DFT results

Calculations on B4NAs3 (space group Pmm2) with DFT (LDA) yield a volume of 11.2 Å³/atom.
With SevenNet-l3i5+D3(BJ) (machine-learned potential), we obtain for Y$_{2}$LuAlO$_{6}$ (space group R$\bar{3}$) (-2% biaxial strain in the (10-10) plane) a volume of 11.7 Å³/atom.
Calculations on Ca2PtGaO6 (space group R-3) (at 12 GPa) with DFT-r2SCAN yield a lattice constant a of 5.404 Å, a lattice constant c of 12.60 Å, a density of 6.891 g/cm³, a mean distance to the nearest neighbour of 1.988 Å, a shortest distance from Ga to its first shell of neighbours of 1.921 Å and a longest distance from Ga to its first shell of neighbours of 1.921 Å.
Calculations on Pt4Pd6LiCu (space group I4/mmm) with BEEF-vdW yield a volume of 15.2 Å³/atom.